{"formula": "Sr4CaTe5", "sg": "I4/mmm", "xc": "r2SCAN+rVV10", "rms displacement along one axis at 0 K (Sr) [Å]": 0.045, "rms displacement along one axis at 0 K (Ca) [Å]": 0.058, "rms displacement along one axis at 0 K (Te) [Å]": 0.041}
{"formula": "monoclinic Cu2ZnGeTe2S2", "sg": "C2, No. 5", "xc": "r2SCAN", "mean on site force constant (Cu) [N/m]": 67, "mean on site force constant (Zn) [N/m]": 85, "mean on site force constant (Ge) [N/m]": 177, "mean on site force constant (Te) [N/m]": 132, "mean on site force constant (S) [N/m]": 139}